Calculations on the (103) face of AsTiZr (I4/mmm) (a half layer of Ti termination above As) with r²SCAN yield a surface formation energy of 2.05 J m-2.
With r²SCAN, we obtain for the (111) surface of SrIr2B2 (Fddd) (ending in Sr over B) a surface formation energy of 1.30 J m-2.
Calculations on a Sr vacancy (V(Sr)) in Nb2O9Sr4 (P63/m) (4f (1/3, 2/3, z) with z = 0.14) with HSE yield a transition level ε(2-/0) measured from the VBM of 1.51 eV and a transition level ε(2-/0) measured down from the CBM of 3.91 eV.
Calculations on the (101) face of CeGa3Pd (Cmcm) (Ga termination above CePdGa) with r²SCAN yield a surface formation energy of 1.24 J m-2.
With r2SCAN with HSE06 band edges, we obtain for Ti replacing Al (Ti(Al)) in sillimanite (Al2O5Si) (direct coordinates 0.15 0.25 0.36, Wyckoff symbol 4c) a 0–0 transition energy for hole capture starting from charge state 0 of 4.43 eV, a structural relaxation energy after a defect of charge 0 captures a hole of 1.55 eV, an average vibrational quantum for hole capture by a center of charge 0 of 82 meV, a lower bound on the Huang–Rhys factor S for hole capture in charge state 0 of 19.0, a classical barrier for nonradiative hole capture in charge state 0 of 1.34 eV and an emission maximum assuming radiative hole capture by a center of charge 0 of 2.88 eV.
With r2SCAN+rVV10 with HSE06 band edges, we obtain for F replacing Se (F(Se)) in bismuth diselenide (C2/m) (4i site, fractional coordinates 0.31, 0, 0.38, growth regime where this defect forms most readily) a formation energy in the +1 charge state with the Fermi level at the valence band maximum of 0.18 eV, a formation energy in the 0 charge state with the Fermi level at the valence band maximum of 0.97 eV and a formation energy in the -1 charge state with the Fermi level at the valence band maximum of 2.00 eV.
With r2SCAN with HSE06 band edges, we obtain for Nb replacing Hf (Nb(Hf)) in Cu2HfSeTe2 (C2/m) an E_ZPL (electron capture, initial charge +1) of 0.65 eV, a Franck-Condon shift dFC for capture of an electron by a center of charge +1 of 0.10 eV, a peak emission energy Eem for electron capture at charge +1 (if radiative) of 0.55 eV and a luminescence band width at 300 K for capture of an electron by the defect with charge +1 of 0.17 eV.
Calculations on the (010) face of LaNi4Si (Cmmm) (a half layer of LaSi termination above Ni) with r²SCAN yield a WF of 3.13 eV.
Calculations on the (10-10) face of F6NiSrZn (P-31c) (4 F termination above ZnNi) with r2SCAN+U yield a surface formation energy of 0.80 J m-2.
With r2SCAN+U, we obtain for the (10-12) face of F6MnSnV (P-31c) (2 F termination above 2 F and MnV) a displacement of surface fluorine atoms away from the middle of the slab of -0.18 Å.
With r2SCAN with HSE06 band edges, we obtain for an interstitial Co atom (Co(i)) in beta-gallium oxide (C2/m) (remark: further charges may be stable) a luminescence band width at 300 K for capture of an electron by the defect with charge +3 of 0.62 eV.
With HSE, we obtain for a S vacancy (V(S)) in Ag2HfS6Sc2 (P-31m) (remark: further charges may be stable; The perfect crystal gains by a distortion that a defect or a carrier set off in another calculation, so it is probably unstable at 0 K, and these numbers are for the undistorted form) a transition level ε(0/2+) measured from the VBM of 1.01 eV and a transition level ε(0/2+) measured down from the CBM of 0.86 eV.